Formula; Space group; System; Functional; Remark; Formation energy [eV]
trigonal ZrTiSi; P31m; neutral silicon-site vacancy (next to 6 Ti and 3 Zr), 27 atoms per supercell, pure elements as reference; r2SCAN; -; 4.5
tetragonal SrAg2GaSn; I4mm; neutral gallium on the silver site, 25 atoms per supercell, pure elements as reference; HSE06; doubtful: it includes the strain energy of another functional's geometry; -0.4
TiCo2Pt; P4/mmm; neutral Ti vacancy, 32-atom cell, from the pure elements; PET-OMat-S (machine-learned potential); -; 4.0
orthorhombic Rb2PdSe2; Immm; neutral rubidium-site vacancy, 35 atoms per supercell, pure elements as reference; r2SCAN; -; 2.6
hexagonal PtAg15; P-6m2; neutral silver-site vacancy (site 4 of 5), 32-site supercell, μ_Pt at the Pt-rich limit; SG4; doubtful: it includes the strain energy of another functional's geometry; 1.0
triclinic Pd13Sn2; P-1; neutral palladium on the tin site, 30-site supercell, μ_Pd at the Pd-rich limit; PBEsol; -; 0.0
monoclinic In5AlP5As; Pm; neutral aluminum on the indium site (site 5 of 5), 24 atoms per supercell, pure elements as reference; PBEsol; -; -0.6
tetragonal ZrSnSe2S2; P-4; neutral selenium on the tin site (next to 4 Se), 24 atoms per supercell, pure elements as reference; PET-OMAD-S (machine-learned potential); -; 2.2
Y5SiSe5; P-1; neutral Y vacancy (site 2 of 3), 33-atom cell, from the pure elements; MACE-MPA-0 (machine-learned potential); -; 3.3
Ti3Cr2Si3; P63/mcm; neutral H interstitial, 32-atom cell, from the pure elements; PBEsol; -; -0.7
rhombohedral PtAgBi2O6; R3; neutral oxygen-site vacancy (4-fold site), 30 atoms per supercell, pure elements as reference; MACE-MPA-0 (machine-learned potential); -; 1.8
CdZn4Se2Te3; Cm; neutral Zn vacancy (site 3 of 4), 30-atom cell, from the pure elements; HSE06; doubtful: it includes the strain energy of another functional's geometry; 3.3
trigonal Nb3V2C2N3; P3m1; neutral carbon-site vacancy (next to 3 Nb and 3 V), 40 atoms per supercell, pure elements as reference; SCAN+rVV10; doubtful: it includes the strain energy of another functional's geometry; 1.4
orthorhombic ordered In0.75Al0.25P0.5Sb0.5; Amm2; neutral phosphorus on the antimony site (next to 4 In), 32 atoms per supercell, pure elements as reference; r2SCAN+SOC; doubtful: it includes the strain energy of another functional's geometry; -0.6
tetragonal Tl2HgSiTe4; I-42m; neutral silicon-site vacancy, 32 atoms per supercell, pure elements as reference; PBEsol; -; 1.9
monoclinic La4YLuO9; Cm; neutral oxygen interstitial, 30 atoms per supercell, pure elements as reference; r2SCAN+D3(BJ); -; 0.8
rhombohedral ordered Hg0.25Zn0.75S; R3m; neutral zinc on the mercury site (site 1 of 2), 48 atoms per supercell, pure elements as reference; LDA; doubtful: it includes the strain energy of another functional's geometry; -1.0
orthorhombic ZrSi2C3; Pmm2; neutral zirconium interstitial, 24 atoms per supercell, pure elements as reference; OFR2; doubtful: it includes the strain energy of another functional's geometry; 1.9
orthorhombic CsLaCdTe3; Cmcm; neutral cadmium-site vacancy, 36 atoms per supercell, pure elements as reference; AM05; doubtful: it includes the strain energy of another functional's geometry; 2.1
cubic MgHfFe4; F-43m; neutral hafnium-site vacancy, 24 atoms per supercell, pure elements as reference; r2SCAN; doubtful; 3.2
rhombohedral Ga6AlPAs6; R3m; neutral interstitial copper atom, 42 atoms per supercell, pure elements as reference; HSE06; doubtful: it includes the strain energy of another functional's geometry; 2.1
tetragonal Au3Ag2; P4/m; neutral gold-site vacancy (next to 8 Ag and 4 Au), 30-site supercell, μ_Au at the Au-rich limit; HSE06; doubtful: it includes the strain energy of another functional's geometry; 0.9
monoclinic Ti3Ta2Nb2N7; Cm; neutral titanium-site vacancy (site 1 of 3), 42 atoms per supercell, pure elements as reference; PET-OMAD-S (machine-learned potential); -; 4.1
tetragonal La2CoNiN; P4/mmm; neutral nitrogen-site vacancy, 30 atoms per supercell, pure elements as reference; r2SCAN; -; 3.8